| formula | space group | system | functional | remark | axial ⁹¹Zr hyperfine coupling b (A∥ = a + 2b) [MHz] |
|---|---|---|---|---|---|
| monoclinic ZrO2 | P21/c | Y at the Zr position (YZr), charge 0, spin 1/2, about C1 symmetry, nucleus: Zr with 7 O at 2.06 to 2.19 Å, 2.19 Å from the atom with the most spin | DD-PBE0 on HSE06 geometries | a lower, rearranged state exists; the isotropic part lacks core polarization | 0.51 |